Simulation summary

crystal, system, method, remark, result
As substituting for Si at the (112)[1-10] Σ3 symmetric tilt grain boundary in fluorite-type CoSi2, area per solute atom of 1.04 nm², DFT-PBEsol, not checked against measurements; the fracture surfaces are metastable, "Rice-Wang strengthening energy per solute atom (positive = strengthening, negative = embrittling), solute in its most stable site on either fracture surface -1.12 eV"
Si segregated at the Σ9 (114)[1-10] symmetric tilt grain boundary in bcc Mo, area per solute atom of 0.84 nm², DFT-PBEsol, only its sign in r2SCAN was checked against measurements, "Rice-Wang strengthening energy per solute atom (positive = strengthening, negative = embrittling), solute in its most stable site on either fracture surface -0.43 eV"
B-doped Σ3 (111)[1-10] symmetric tilt grain boundary in bcc W, area per solute atom of 0.70 nm², DFT (r2SCAN), only its sign was checked against measurements, "Rice-Wang strengthening energy per solute atom (positive = strengthening, negative = embrittling), solute in its most stable site on either fracture surface 1.15 eV; ΔW_sep (solute at its lowest-energy fracture-surface site) 0.26 J m-2"
Co at the Σ5 (310)[001] symmetric tilt grain boundary in fcc Rh, one solute atom per 0.91 nm², RPBE, only its sign in r2SCAN was checked against measurements, "Rice-Wang strengthening energy per solute atom (positive = strengthening, negative = embrittling), solute in its most stable site on either fracture surface -0.02 eV"
Ti at the fcc Cu Σ5 (310)[001] symmetric tilt GB, area per solute atom of 0.81 nm², DFT-PBEsol, only its sign in r2SCAN was checked against measurements, "Rice-Wang strengthening energy per solute atom (positive = strengthening, negative = embrittling), solute in its most stable site on either fracture surface 0.60 eV"
Cu impurity at the (11-21) symmetric tilt boundary with [1-100] tilt axis in hexagonal close-packed Ru, area per solute atom of 0.84 nm², RPBE, only its sign in r2SCAN was checked against measurements, "Rice-Wang strengthening energy per solute atom (positive = strengthening, negative = embrittling), solute in its most stable site on either fracture surface -0.93 eV"
P substituting for Cu at the non-ground-state (metastable) Σ5 (310)[001] symmetric tilt boundary in θ-CuAl2, area per solute atom of 0.91 nm², DFT-PBEsol, not checked against measurements, "Rice-Wang strengthening energy per solute atom (positive = strengthening, negative = embrittling), solute left at its as-cleaved site -0.45 eV"
"H at the Cu/TaN coincidence phase boundary, (111) plane of Cu against the N-terminated (0001) plane of WC-type TaN", "Γ = 1/0.66 atoms/nm², 4:3 interface supercell, twisted by 30°, TaN lattice strained -0.6% and -0.6%", RPBE, "the same calculation in r2SCAN missed its lab check; an idealized interface, with no sites tried inside the TaN; the fracture surfaces are metastable", "Rice-Wang ΔW_sep per solute, solute retained on the cleaved TaN surface (< 0 embrittling) -1.55 eV"
interfacial Cl in the Ir(111)/Ti-TiN(111) coincidence interface (Ti-terminated TiN), "Γ = 1/1.02 atoms/nm², 16:13 interface supercell, twisted by 13.9°, TiN lattice strained 0.8% and 0.8%", RPBE, "the same calculation in r2SCAN missed its lab check; an idealized interface, with no sites tried inside the TiN; the conductor would break within itself first", "Rice-Wang ΔW_sep per solute, solute retained on the cleaved TiN surface (< 0 embrittling) -6.54 eV"
Si substituting for Al at the coincidence interface of Al3Sc(111) with two sheets of graphene, "area per solute 0.87 nm², commensurate at 3:16 surface cells, twist angle of 30°, in-plane strains of 1.8% and 1.8% in the graphene", rev-vdW-DF2, "the same calculation in r2SCAN missed its lab check; an idealized interface, with no sites tried inside the graphene", "Rice-Wang ΔW_sep per solute, solute retained on the cleaved Al3Sc surface (< 0 embrittling) 0.01 eV"
N atom in an interstitial site at the Σ11 (113) symmetric tilt grain boundary with tilt axis [1-10] in fluorite NiSi2, area per solute atom of 0.72 nm², RPBE, not checked against measurements, "Rice-Wang strengthening energy per solute atom (positive = strengthening, negative = embrittling), solute left at its as-cleaved site -0.59 eV"
B20 CoSi(001)/TiN(111) CSL heterointerface (N-terminated TiN) with interstitial C, "Γ = 1/1.15 atoms/nm², 6:15 interface supercell, twisted by 0°, TiN lattice strained 1.5% and -2.4%", RPBE, "the same calculation in r2SCAN missed its lab check; an idealized interface, with no sites tried inside the TiN; the host has moments that may be an artifact; the interface was relaxed in a higher electronic state", "Rice-Wang ΔW_sep per solute, solute retained on the cleaved CoSi surface (< 0 embrittling) 0.91 eV"
tetragonal MoSi2(110)/TiN(111) CSL heterointerface (Ti-terminated TiN) with interstitial C, "Γ = 1/0.71 atoms/nm², 4:9 interface supercell, twisted by 0.1°, TiN lattice strained 0.9% and 0.6%", DFT-PBEsol, "the same calculation in r2SCAN missed its lab check; an idealized interface, with no sites tried inside the TiN; the conductor would break within itself first", "Rice-Wang ΔW_sep per solute, solute retained on the cleaved MoSi2 surface (< 0 embrittling) -0.34 eV"
Al occupying Si sites at the (211) twin boundary of C11b WSi2, area per solute atom of 0.85 nm², DFT (r2SCAN), not checked against measurements, "Rice-Wang strengthening energy per solute atom (positive = strengthening, negative = embrittling), solute in its most stable site on either fracture surface 0.72 eV; ΔW_sep (solute at its lowest-energy fracture-surface site) 0.13 J m-2; E(solute at its most stable site on either fracture surface) − E(solute substituted in bulk WSi2) 0.08 eV"
interstitial O at the Σ7 (321)[-111] symmetric tilt grain boundary in CsCl-type NiAl, area per solute atom of 0.92 nm², DFT-PBEsol, not checked against measurements, "Rice-Wang strengthening energy per solute atom (positive = strengthening, negative = embrittling), solute in its most stable site on either fracture surface -1.51 eV"
interstitial carbon at the coincidence interface joining Si-terminated CoSi2(111) and N-terminated WC-type TaN(0001), "Γ = 1/0.86 atoms/nm², 7:12 interface supercell, twisted by 10.9°, TaN lattice strained -2.2% and -2.2%", RPBE, "the same calculation in r2SCAN missed its lab check; an idealized interface, with no sites tried inside the TaN; a lower structure may exist; the clean interface may be only metastable; a lower, rearranged form isn't counted; the conductor would break within itself first; the fracture surfaces are metastable", "Rice-Wang ΔW_sep per solute, solute retained on the cleaved TaN surface (< 0 embrittling) 0.99 eV"
interstitial H at the Σ7 (321)[-111] symmetric tilt grain boundary in CsCl-type RuAl, one solute atom per 1.00 nm², DFT-PBEsol, not checked against measurements, "Rice-Wang strengthening energy per solute atom (positive = strengthening, negative = embrittling), solute left at its as-cleaved site -0.62 eV"
Si-site Cl at the (111) twin boundary in NiSi (MnP structure type), area per solute atom of 1.14 nm², DFT-PBEsol, not checked against measurements; the cut leaves faces that lie above the crystal's plain ones, "Rice-Wang strengthening energy per solute atom (positive = strengthening, negative = embrittling), solute in its most stable site on either fracture surface -3.31 eV"
Te at the fcc Ag Σ5 (210)[001] symmetric tilt GB, area per solute atom of 0.75 nm², DFT-PBEsol, only its sign in r2SCAN was checked against measurements, "Rice-Wang strengthening energy per solute atom (positive = strengthening, negative = embrittling), solute left at its as-cleaved site -0.52 eV"
H_i at the Σ3 (111)[1-10] STGB in CsCl-type RhAl, area per solute atom of 0.61 nm², DFT (r2SCAN), not checked against measurements; the fracture surfaces are metastable, "Rice-Wang strengthening energy per solute atom (positive = strengthening, negative = embrittling), solute in its most stable site on either fracture surface -1.27 eV; ΔW_sep (solute at its lowest-energy fracture-surface site) -0.33 J m-2; free-surface segregation energy ΔE_seg^FS in RhAl, relative to the solute on an interstitial bulk site, for the most stable site on either fracture surface (negative = segregation favored) -2.21 eV"
Si_Al substitutional defect in the Σ11(113)[1-10] STGB of AuCu3-type Al3Sc, area per solute atom of 1.11 nm², DFT (r2SCAN), not checked against measurements, "Rice-Wang strengthening energy per solute atom (positive = strengthening, negative = embrittling), solute in its most stable site on either fracture surface -0.56 eV; ΔW_sep (solute at its lowest-energy fracture-surface site) -0.08 J m-2; E(solute at its most stable site on either fracture surface) − E(solute substituted in bulk Al3Sc) -0.87 eV"
Cl substituting for Co at the coincidence interface of Si-terminated CoSi2(111) with β-Si3N4(0001), "Γ = 1/0.49 atoms/nm², 4:1 interface supercell, twisted by 0°, Si3N4 lattice strained -1.2% and -1.2%", DFT-PBEsol, "the same calculation in r2SCAN missed its lab check; an idealized interface, with no sites tried inside the Si3N4; the fracture surfaces are metastable", "Rice-Wang ΔW_sep per solute, solute retained on the cleaved CoSi2 surface (< 0 embrittling) -2.00 eV"
"N at the Mo/TiN coincidence phase boundary, (110) plane of Mo against the Ti-terminated (111) plane of TiN", "Γ = 1/0.98 atoms/nm², 14:13 interface supercell, twisted by 0.8°, TiN lattice strained 0.2% and -2.7%", RPBE, "the same calculation in r2SCAN missed its lab check; an idealized interface, with no sites tried inside the TiN", "Rice-Wang ΔW_sep per solute, solute retained on the cleaved TiN surface (< 0 embrittling) -0.61 eV"
S substituting for Si at the coincidence interface of tetragonal MoSi2(110) with bcc Ta(110), "1 solute per 1.06 nm², 3:7 surface unit cell match, twist angle 24.7°, Ta strain 1.4% and -3.1%", DFT (r2SCAN), "this method missed its lab check; an idealized interface, with no sites tried inside the Ta; the conductor would break within itself first", "Rice-Wang strengthening energy per solute atom (positive = strengthening, negative = embrittling), solute remaining on the Ta surface -3.16 eV; solute-induced change in work of separation, with the solute on the Ta side after fracture -0.48 J m-2"
N at the coincidence interface of Cu(111) with Ti-terminated TiN(111), "one solute atom per 0.66 nm², matched at 4:3 surface cells, rotated by 30°, TiN strained by -2.4% and -2.4%", DFT-PBEsol, "the same calculation in r2SCAN missed its lab check; an idealized interface, with no sites tried inside the TiN; the conductor would break within itself first", "Rice-Wang strengthening energy per solute atom (positive = strengthening, negative = embrittling), solute remaining on the Cu surface 2.31 eV"
Cl-for-Al substitution at the CSL interface of NiAl(110) and 3C-SiC(111) (Si-terminated), "1 solute per 1.16 nm², 10:14 surface unit cell match, twist angle 10.9°, SiC strain 1.4% and -0.6%", RPBE, "the same calculation in r2SCAN missed its lab check; an idealized interface, with no sites tried inside the SiC", "Rice-Wang ΔW_sep per solute, solute retained on the cleaved NiAl surface (< 0 embrittling) -1.37 eV"
P substituting for Cu at the coincidence interface of Al-terminated θ-CuAl2(001) with TiN(001), "Γ = 1/0.72 atoms/nm², 1:4 interface supercell, twisted by 0°, TiN lattice strained 0.3% and 0.3%", DFT-PBEsol, "the same calculation in r2SCAN missed its lab check; an idealized interface, with no sites tried inside the TiN", "Rice-Wang ΔW_sep per solute, solute retained on the cleaved TiN surface (< 0 embrittling) 0.26 eV"
"Cu at the Ir/TaN coincidence phase boundary, (111) plane of Ir against the Ta-terminated (0001) plane of WC-type TaN", "Γ = 1/1.02 atoms/nm², 16:13 interface supercell, twisted by 13.9°, TaN lattice strained 2.7% and 2.7%", DFT-PBEsol, "the same calculation in r2SCAN missed its lab check; an idealized interface, with no sites tried inside the TaN; the conductor would break within itself first", "Rice-Wang strengthening energy per solute atom (positive = strengthening, negative = embrittling), solute remaining on the Ir surface -0.19 eV"
H segregant at the coincidence interface between Ir(111) and β-Si3N4(0001), "Γ = 1/1.60 atoms/nm², 25:3 interface supercell, twisted by 30°, Si3N4 lattice strained 3.2% and 3.2%", DFT (r2SCAN), "this method missed its lab check; an idealized interface, with no sites tried inside the Si3N4; includes a transfer of charge that parted faces wouldn't have", "Rice-Wang ΔW_sep per solute, solute retained on the cleaved Si3N4 surface (< 0 embrittling) -0.66 eV; W_sep(segregated) − W_sep(clean) per unit area, solute on the Si3N4 fracture surface -0.07 J m-2"
Ag at the coherent Cu(111)–2 ML h-BN interface, "Γ = 1/0.66 atoms/nm², 1:1 interface supercell, twisted by 0°, BN lattice strained 0.7% and 0.7%", r²SCAN+rVV10, "the same calculation in r2SCAN missed its lab check; an idealized interface, with no sites tried inside the BN", "Rice-Wang strengthening energy per solute atom (positive = strengthening, negative = embrittling), solute remaining on the Cu surface -0.06 eV; solute-induced change in work of separation, with the solute on the Cu side after fracture -0.01 J m-2"
tantalum at the [1-10] tilt Σ11 (113) symmetric coincidence-site-lattice grain boundary in FCC Ir, area per solute atom of 0.86 nm², RPBE, only its sign in r2SCAN was checked against measurements, "Rice-Wang strengthening energy per solute atom (positive = strengthening, negative = embrittling), solute in its most stable site on either fracture surface 0.04 eV"
"Mn at the Mo/TaN coincidence phase boundary, (110) plane of Mo against the Ta-terminated (0001) plane of WC-type TaN", "Γ = 1/1.05 atoms/nm², 15:14 interface supercell, twisted by 0.4°, TaN lattice strained 1.4% and -0.7%", RPBE, "the same calculation in r2SCAN missed its lab check; an idealized interface, with no sites tried inside the TaN", "Rice-Wang strengthening energy per solute atom (positive = strengthening, negative = embrittling), solute remaining on the Mo surface -0.36 eV"